Crystal  System  Functional  Remark  Result
antipolar orthorhombic (Pbca) Hf0.5Zr0.5O2 with Ge on 6.25% of the cation sites and Ti on 6.25% of the cation sites  stress-free, one quasi-random Hf14Zr14Ge2Ti2O64 cell  r2SCAN+rVV10  not checked against measurements  shortest edge of the pseudocubic cell 4.973 Å; middle edge of the pseudocubic cell 5.040 Å; longest edge of the pseudocubic cell 5.200 Å
hexagonal La₂O₃  C substituting for O (C_O), charge 0, spin 1, on the O site with 6 La at a mean 2.73 Å, about C2h symmetry, nucleus: La with 6 O at 2.34 to 2.76 Å and 1 C at 2.79 Å, 2.79 Å from the atom with the most spin, mean of 4 alike  r2SCAN on HSE06 geometries  -  net spin on the atom (in its Voronoi cell) 0.043 electrons
amorphous gallium-zinc oxide (1:1 Ga:Zn)  O atom (bonded to 1 Ga and 2 Zn at 1.90 to 1.91 Å), melt-quench model no. 8, without defects  r2SCAN with semicore states  such values missed their lab check; a learned potential made the glass  quadrupole coupling C_Q of ¹⁷O 4.34 MHz
Cu-substituted Σ5 (210)[001] STGB (Ru site) of CsCl-type RuAl  solute coverage of 2.51 nm⁻²  DFT (r2SCAN)  the solute's site lies off the boundary plane  shortest Cu-Al distance 2.35 Å; shortest Cu-Ru distance 2.54 Å; shortest Cu-Cu distance 2.98 Å; expansion normal to the boundary, relative to the clean one -0.06 Å
α-Al₂O₃  Pt substituting for Al (Pt_Al), spin-1 center in the -1 charge state, symmetry close to C3  PBEsol on HSE06 geometries  -  net spin on all the Al atoms 0.01 electrons; net spin on all the O atoms 0.73 electrons; net spin on all the Pt atoms 1.26 electrons
wurtzite AlN  Tc substituting for Al (Tc_Al), charge +2, spin 1, about C3v symmetry, nucleus: Al with 4 N at 1.87 to 1.96 Å, 3.19 Å from the atom with the most spin, mean of 3 alike  PBEsol on HSE06 geometries  -  quadrupole coupling eQVzz/h of ²⁷Al 6.77 MHz; net spin on the atom (in its Voronoi cell) 0.013 electrons
Si vacancy near the interface of SiO₂ on the polar faces of 4H-SiC (model 3)  0.6 Å into 4H-SiC from interface 1, the Si face (0001) against SiO₂, site bonded to 3 C + 1 O  TASK  one site in one model; one charge is only metastable; includes a wider rearrangement of the stack; the same calculation in HSE06 missed its lab check  transition level above valence band of 4H-SiC (-3/-4) 3.26 eV
a-InGaZnO (In:Ga:Zn = 3:1:2)  O atom (bonded to 1 In, 1 Ga and 1 Zn; to 1 In, 1 Ga and 2 Zn without the defect; 2.60 Å from the defect) at an O vacancy (charge 0; the missing O was bonded to 3 In; nearest metals In at 1.9 Å, In at 1.9 Å, In at 2.3 Å, Zn at 3.5 Å and Zn at 3.5 Å)  LAK on r2SCAN geometries  such values missed their lab check; a learned potential made the glass  quadrupole coupling C_Q of ¹⁷O 4.79 MHz